DFT results

At the r2SCAN+rVV10 level, Sn_3 adsorbed on NH-for-N substituted TiN(111) (the next N layer fully replaced by NH) (most stable structure located, not reacted with the substrate) (remark: this method missed its lab check; an idealized termination) shows an E_b = [n E_adatom/slab − E_cluster/slab − (n − 1) E_slab]/n of -0.22 eV, an energy to remove one atom from the cluster as an isolated adatom of -0.10 eV and an E_bind per atom, free-atom reference (positive = stable) of 2.25 eV.